Computed values

Calculations on interstitial Ar in Al7BN8 in Cm (an ordered alloy) with DFT (r2SCAN) (remark: the guest may have taken a host atom's site) yield a nearest-neighbour Ar–Al distance, charge state +3 of 2.37 Å and a nearest-neighbour Ar–Al distance, charge state +2 of 2.42 Å.